LAK ΔSCF on r2SCAN geometries run on amorphous phase of In-Ga-Zn-O with 1:2:1 cation stoichiometry, O atom (neighbours Zn at 1.92 Å (which has 4 O), Ga at 1.99 Å (5 O), Ga at 2.09 Å (6 O), In at 2.18 Å (6 O)), quenched sample no. 8, free of defects (remark: not checked against measurements; a learned potential made the glass) finished: core-electron binding energy shift ΔCEBE of O 1s from the O mean in the defect-free film = -0.29 eV
r2SCAN with a full core hole run on amorphous In-Ga-Zn oxide (In:Ga:Zn = 1:3:6), O atom (neighbours Zn at 1.92 Å (which has 4 O), Zn at 1.99 Å (4 O), Zn at 2.07 Å (5 O), In at 2.14 Å (5 O)), defect-free, quenched sample 7, 1 eV broadening, energy scale calibrated to ZnO's measured peak (remark: not checked against measurements; a learned potential made the glass) finished: σ_peak (O K-edge absorption, 1st of 3 peaks) = 0.97 Mb, X-ray absorption cross-section σ at the 2nd of 3 O K-edge peaks = 0.90 Mb, O K-edge absorption cross section at the 3rd of 3 peaks = 0.54 Mb
r2SCAN run on amorphous In-Ga-Zn oxide (In:Ga:Zn = 4:1:1), O atom (bonded to 4 In; 2.76 Å from the defect) at two interstitial H from a split H2 (charge 0; as one H on metal and a hydroxyl; the metals nearest to either H are In at 1.8 Å, In at 2.6 Å, In at 2.6 Å, In at 2.6 Å and In at 2.7 Å) (remark: such values missed their lab check; a learned potential made the glass; the sign means little, as η is near 1) finished: ¹⁷O quadrupole coupling constant (C_Q) = -3.61 MHz, asymmetry parameter of the nuclear quadrupole interaction = 0.98
r2SCAN on r2SCAN+rVV10 geometries run on hydroxylated (0001) slab of hexagonal La2O3 (OH coverage: 10.0 nm⁻²), W atom (in F5W; bonded to 5 F, and to 2 O of the surface) of the adsorbed product of the step O-H* + WF6 → O-WF5* + HF, at a coverage of 0.83/nm² (remark: one of several forms of this termination; the surface is metastable, as it has a lower form; the product may have lower forms; a little less sure, as it converged slowly) finished: QTAIM charge of W in the presence of the core hole, including the hole's charge = 3.03 e, ΔN_Bader of the adsorbate (core-hole state minus ground state, overestimates charge transfer) = 0.67
DD-PBE0 on HSE06 geometries run on monoclinic HfO2 (space group P21/c), interstitial Rh atom, charge 0, spin 1/2, about C1 symmetry, nucleus: O with 3 Hf at 2.07 to 2.15 Å and 1 Rh at 2.30 Å, 2.3 Å from the atom with the most spin (remark: this charge is never the stable one) finished: ¹⁷O Fermi contact term = -43.1 MHz, ¹⁷O dipolar hyperfine coupling T (A∥ = a_iso + 2T) = -11.4 MHz, ¹⁷O C_Q = -1.69 MHz, Voronoi spin population of the atom = 0.070 electrons
RPBE//rev-vdW-DF2 run on Al(N(CH3)2)3Cl adsorbed on the aluminum-terminated (110) face of D0₂₃-type ZrAl3 (remark: the same calculation in rev-vdW-DF2 missed its lab check) finished: E_f [Al(s)/CH4(g)/NH3(g)/HCl(g)/H2(g) references] = 4.39 eV
DD-PBE0 + transition-state theory with r2SCAN prefactors run on an interstitial N2 molecule in amorphous In-Ga-Zn oxide (In:Ga:Zn = 3:2:1), mean over sites beside voids (remark: a learned potential made the glass; not checked against measurements; a lower hop is often missed; one hop doesn't show how mobile it is) finished: log10 of the hop frequency (s⁻¹) of N2 over its lowest migration barrier at 100 °C, q = 0 = -9.5, log10 of the hop frequency (s⁻¹) of N2 over its lowest migration barrier at 250 °C, q = 0 = -3.3, log10 of the hop frequency (s⁻¹) of N2 over its lowest migration barrier at 400 °C, q = 0 = 0.1
LDA run on Hf0.5Zr0.5O2 in the polar orthorhombic Pca2_1 structure with Al replacing 6.25% and Ti replacing 3.12% of the cations, charge-balanced by vacancies on 1.56% of the O sites, stress-free, Zr15Hf14Al2TiO63 SQS supercell, one configuration (remark: not checked against measurements) finished: lattice parameter a = 5.182 Å, lattice constant b = 4.966 Å, c-axis length = 5.001 Å
HSE06 on r2SCAN geometries run on amorphous phase of In-Ga-Zn-O with 1:4:1 cation stoichiometry, O atom (neighbours Ga at 1.92 Å (which has 4 O), Zn at 1.95 Å (4 O), Ga at 2.00 Å (5 O), Ga at 2.01 Å (4 O); 2.87 Å from the defect) at an O vacancy (charge 0; the missing O was bonded to 2 Ga; nearest metals Ga at 1.7 Å, Ga at 1.7 Å, Zn at 2.7 Å, Ga at 2.9 Å and Zn at 3.1 Å) (remark: such values missed their lab check; a learned potential made the glass) finished: ¹⁷O quadrupole coupling constant (C_Q) = -2.05 MHz, asymmetry parameter of the nuclear quadrupole interaction = 0.26
rev-vdW-DF2 run on bare tetragonal SrTiO3(001), TiO2-ended, ordered monolayer of the carboxylic acid C9H18O2 (R-COOH → RCOO* + H*, R = octyl, H* on a surface anion) (remark: not checked against measurements; a small difference, which magnifies errors) finished: energy change per molecule added on taking the packing density from 3.30 to 4.95 per nm² (negative if energy is released) = -1.5 eV
r2SCAN run on amorphous InGaZnO4, Zn atom (bonded to 4 O; 3.78 Å from the defect) at interstitial H (charge +1; as a hydroxyl; nearest metals Zn at 2.6 Å, In at 2.6 Å, Ga at 2.6 Å, In at 2.7 Å and Zn at 2.8 Å) (remark: such values missed their lab check; a learned potential made the glass; includes a lasting rearrangement of the glass) finished: ⁶⁷Zn NMR quadrupolar coupling parameter C_Q = -17.4 MHz, asymmetry parameter of the nuclear quadrupole interaction = 0.74
rev-vdW-DF2 run on bare rutile SnO2(110), ordered monolayer of the carboxylic acid C13H10O2 (R-COOH → RCOO* + H*, R = biphenyl-4-yl, H* on a surface anion), 4.66 molecules per nm², 2 per cell (remark: not checked against measurements; sensitive to the slab's thickness; not every molecule is bonded to the surface; protons moved, so the layer isn't quite the equation's product) finished: reaction energy per molecule relative to the uncoated surface and gas-phase molecules (negative = favorable) = -2.51 eV, area-normalized reaction energy with respect to the uncoated substrate and the vapor (negative values favorable) = -11.7 eV/nm²